Computed values

- Zn3SbTe2 (P3m1): r2SCAN+rVV10 plasma frequency along a 3.19 eV, plasma frequency along b 3.19 eV, plasma frequency along c 1.92 eV, highest plasma frequency of any direction 3.19 eV
- MgHgSn2As4 (I-4), (110) face: r2SCAN+rVV10 surface energy 0.7 J/m²
- MgBe2Cl6 (I-42d): r2SCAN lattice thermal conductivity along a at 300 K by the Boltzmann equation in r2SCAN 1.26 W/(m K), lattice thermal conductivity along b at 300 K by the Boltzmann equation in r2SCAN 1.26 W/(m K), lattice thermal conductivity along c at 300 K by the Boltzmann equation in r2SCAN 1.13 W/(m K), free path beyond which half of the heat is carried at 300 K by the Boltzmann equation in r2SCAN 8.7 nm, mean lattice thermal conductivity with one isotope of each element at 300 K by the Boltzmann equation in r2SCAN 1.23 W/(m K), share of the heat-carrying phonons' scattering that is by four-phonon collisions at 300 K by the Boltzmann equation in r2SCAN 27.0 %
- RbBaYWO6 (P4/nmm): derived from AMSET without the carriers' screening of phonons (r2SCAN's bands fitted to HSE06's, with spin-orbit coupling), and from the phonons' Boltzmann equation (r2SCAN) peak figure of merit with electrons at 900 K for the lattice scaled from 300 K 0.3
- AlF3 (P6322), temperature: 300: r2SCAN lattice thermal conductivity along c at 300 K by the Boltzmann equation in r2SCAN 32.05 W/(m K) [experiment: AlF3 (phase not stated): thermal conductivity 0.31 W/(m K) (cross-plane, 0.194-0.544 um film on sapphire)]
- AlSbO4 (P2/c), (011) face: r2SCAN surface energy 1.6 J/m²
- Ba3Al2ThO8 (P21): r2SCAN volume 15 Å³ per atom
- PrMo2Si2C (P4/mmm): r2SCAN (remark: 4f moments left out) net magnetic moment 0.0 μB per atom
- Ca2FeOsO6 (P21/m): r2SCAN+U with independent particles and r2SCAN+U's gap, where absorption reaches 1 per μm (remark: by direct transitions alone, 0.41 eV above the indirect gap) photon energy at which absorption reaches 1 per μm 1.34 eV
- InGe2Se (P3m1): HSE06+D3 computed least direct gap 0.88 eV, density 5.61 g/cm³
- Zn3Ru8Te19 (Pmn21): r2SCAN+rVV10 bulk modulus 100 GPa
- Ba2Au3Ga5 (Ibam): r2SCAN phonon-limited resistivity at 300 K along the best direction in r2SCAN 48.15 μΩ cm
- TiV2O6 (Pnnm): r2SCAN+U bulk modulus 240 GPa
- Au3Si4P4H (P63mc): r2SCAN net magnetic moment 0.0 μB per atom
- MnBe3 (Pm-3m): PBEsol density 4.06 g/cm³, energy above competing phases 24 meV/atom, states at Fermi level 0.42 per eV per atom
- Sc3MgNbP5 (P63mc): r2SCAN volume 18 Å³ per atom
- CoGaV3Se8 (R3m): r2SCAN (remark: without scattering by spins) lattice thermal conductivity along a at 300 K by the Boltzmann equation in r2SCAN 6.06 W/(m K), lattice thermal conductivity along b at 300 K by the Boltzmann equation in r2SCAN 6.06 W/(m K), lattice thermal conductivity along c at 300 K by the Boltzmann equation in r2SCAN 4.36 W/(m K), mean lattice thermal conductivity with one isotope of each element at 300 K by the Boltzmann equation in r2SCAN 5.55 W/(m K), lattice thermal conductivity in its best direction at 300 K by the Boltzmann equation in r2SCAN 6.06 W/(m K)
- Ga4Zr3O12 (C2/m): r2SCAN density 5.30 g/cm³, energy above competing phases 61 meV/atom, cohesive energy 6.07 eV/atom
- Cu2Ta4O11 (C2/c), non-spin-polarized: r2SCAN+U density 8.16 g/cm³
- Tl2CuZnScSe4 (R3m): r2SCAN volume 25 Å³ per atom
- LiBaTe2 (P4/nmm): r2SCAN+rVV10 formation energy -1.5 eV per atom
- Mg3Zr4N7 (Cmmm): r2SCAN+rVV10, for the best-conducting or the mean polarisation energy of the lowest plasmon for the best-conducting or the mean polarisation 1.42 eV
- Ag3TaSe4 (P-43m): HSE06 net magnetic moment 0.0 μB per atom
- AuSbSe (Pca21): r2SCAN+D4 formation energy -0.2 eV per atom
- Cd4AsPI2 (Pc), temperature: 300: r2SCAN+rVV10 lattice thermal conductivity along c at 300 K by the Boltzmann equation in r2SCAN 0.51 W/(m K)
- La2LuV3O12 (C2/c): r2SCAN volume 13 Å³ per atom
- Mg6NiO8 (Fm-3m): r2SCAN's bands fitted to HSE06's (with spin-orbit coupling) band gap of the bands used, in HSE06 with spin-orbit coupling 3.16 eV
- Al2TeO6 (P42/mnm): r2SCAN density 5.32 g/cm³, cohesive energy 5.32 eV/atom
- YAg3In2 (P-3m1): r2SCAN mean ε2 of the transitions between bands from 800 to 2500 nm 38.7, mean absorption of a small sphere in water from 700 to 1350 nm 5.0 μm² per μm³, mean absorption of a small sphere in water from 400 to 700 nm 20.5 μm² per μm³
- Na2W2O7 (Ima2): r2SCAN static dielectric constant 26 [experiment: Na2W2O7 (Cmce): static permittivity 8.1 (ceramic, microwave frequency)]
- CaRe2O8 (P213): r2SCAN bulk modulus 30 GPa
- Tc5Si3 (P63/mcm), (0001) surface: r2SCAN surface energy 2.2 J/m²